r²SCAN+rVV10 gives AlGaAs2(100) (P-4m2) [zincblende (110)] covered by GaAs(110) (F-43m) a work of separation of 1.86 J m⁻², a smallest atom-to-atom distance between the two slabs of 2.45 Å and an interfacial dipole of 0.05 eV. r²SCAN+rVV10 gives Sb2Se3(100) (Pnma) covered by BaNb2O6(021) (C222_1) a work of separation of 0.41 J m⁻², a shortest nearest-neighbour distance across the interface of 2.12 Å and an interfacial dipole of -1.02 eV.